Computed values

Within PET-OMat-S (machine-learned potential), MgRuSn [Pmmm] is found to have a mean atomic volume of 20.8 A^3/atom.
Within LDA+U, Zn2Be3Se2Te3 [R3m, No. 160] is found to have a CBM effective mass of 0.18 m₀.
CdPb2S3 [Immm, No. 71] (ε_biax = +1.5% in the (001) plane) was studied in r²SCAN, where its lowest Γ-point phonon frequency excluding acoustic modes (imaginary reported as negative) equals -64.74 cm^-1, its one-third of the trace of the high-frequency dielectric tensor equals 11.41 and its directionally averaged long-wavelength refractive index equals 3.378.
LaH2Br [R-3m, No. 166] (P = 1.5 GPa) was studied in LDA (remark: without LO-TO splitting), where its top zone-centre optical mode equals 1153 cm^-1.
Within r²SCAN, CdBi2PbO6 [R3] is found to have a directionally averaged hole effective mass (harmonic mean) of 2.818 m₀.
Li2PbF6 (lithium hexafluoroplumbate) [P-31m, No. 162] was studied in GGA-PBEsol (remark: without LO-TO splitting), where its top zone-centre optical mode equals 495 cm^-1.
Within HSE06, NbScP2 [R-3m, No. 166] (constrained to the ScZrP2 lattice) is found to have a lowest Γ-point phonon frequency excluding acoustic modes (imaginary reported as negative) of 132.9 cm^-1.
Within PET-MAD-S 1.6 (machine-learned potential), SnHfZr [P4/nmm, No. 129] is found to have a C44 of 56.84 GPa and a polycrystalline Poisson's ratio ν (Hill average) of 0.300.
B4PAsSb2 [Pmm2, No. 25] was studied in MS1, where its mean atomic volume equals 15.3 A^3/atom.
Within GGA-PBEsol, IrNbTaTi [F-43m, No. 216] is found to have a mean atomic volume of 15.8 A^3/atom.
Within PBEsol+D3(BJ), BeLiP [R-3m, No. 166] is found to have a lowest Γ-point phonon frequency excluding acoustic modes (imaginary reported as negative) of 122.5 cm^-1.
Zn2Pb3Te5 [I-4m2, No. 119] was studied in BLYP (remark: without LO-TO splitting), where its top zone-centre optical mode equals 152 cm^-1.